DFT results

## Al8P3As5 (Pm, #6)
MS2 results
mean electron effective mass: 0.32 electron masses

## MgZn5O6 (P3m1, #156), uniaxial [1-100] strain of +3%, laterally clamped
GGA-PBEsol results
mean electron effective mass: 0.17 electron masses

## GaSe, freestanding sheet
GGA-PBEsol results
mean electron effective mass: 0.25 electron masses

## ZrSiC2 (R3m, #160), ε_[0001] = +1.6%, uniaxial
GGA-PBEsol results
mean electron effective mass: 0.49 electron masses

## Al6PAs4Sb (R3, #146)
mBJ results
mean electron effective mass: 0.20 electron masses

## YNbO4 (I-4m2, #119)
GGA-PBEsol results
remark: doubtful
mean electron effective mass: 0.46 electron masses

## K2TaNbO6 (P4/mmm, #123), shear strain of +1.8% between the [001] and [100] directions
r2SCAN+D3(BJ)-ATM results
remark: doubtful
mean electron effective mass: 0.43 electron masses

## calcite (CaCO3), (0001) biaxial strain, ε_∥ = +1.6%, ε_⊥ = 0
r²SCAN results
mean electron effective mass: 1.71 electron masses

## Sc2Ge2Se5 (P-3m1, #164)
optB88-vdW results
remark: doubtful
mean electron effective mass: 1.50 electron masses

## Mg2SnSiN4 (I-4, #82), ε_[001] = +1.6%, uniaxial
LDA results
mean electron effective mass: 0.25 electron masses

## Al2PAs (P3m1, #156), (11-20) biaxial strain, ε_∥ = -4.5%, ε_⊥ = 0
PBE+D3 results
mean electron effective mass: 0.33 electron masses

## Al3PAs2 (Imm2)
r²SCAN results
remark: doubtful
mean electron effective mass: 0.32 electron masses

## Al4P3As (Cm)
PBE+D3 results
remark: doubtful
mean electron effective mass: 0.33 electron masses

## Ga3Al3P2As4 (P3m1, #156)
GLLB-SC results
remark: doubtful
mean electron effective mass: 0.13 electron masses

## smithsonite (ZnCO3) (R-3c)
GLLB-SC results
mean electron effective mass: 0.72 electron masses

## RbOH (Cmcm, #63), shear strain of +1.5% between the [010] and [001] directions
TPSS results
remark: doubtful: it relaxed to a cell whose proportions differ from the given one's by over 8%
mean electron effective mass: 0.52 electron masses

## SrBaH4 (P4/mmm)
GGA-PBE results
mean electron effective mass: 0.52 electron masses

## Sr2ZrPbO6 (P4/m)
vdW-DF-C09 results
mean electron effective mass: 0.32 electron masses

## Cs4TiSnCl12 (P4/mmm, #123)
AM05 results
mean electron effective mass: 3.33 electron masses

## LiGaBr4 (Cmmm, #65)
r²SCAN results
mean electron effective mass: 0.31 electron masses

## HfO2 (P42/nmc, #137), (001) biaxial strain, ε_∥ = -1.5%, ε_⊥ = 0
GGA-PBEsol results
mean electron effective mass: 0.81 electron masses

## Ba3SnNb2O9 (P-3m1, #164), shear strain of +2.25% between the [11-20] and [1-100] directions
GGA-PBE results
remark: doubtful
mean electron effective mass: 1.13 electron masses

## Pb3Ti2SnO9 (Pm), +1.5% biaxial strain in the (001) plane
GGA-PBEsol results
remark: doubtful
mean electron effective mass: 3.73 electron masses

## Sn2GeSiO8 (C2, #5), (001) biaxial strain, ε_∥ = -1.5%, ε_⊥ = 0
GGA-PBEsol results
mean electron effective mass: 0.45 electron masses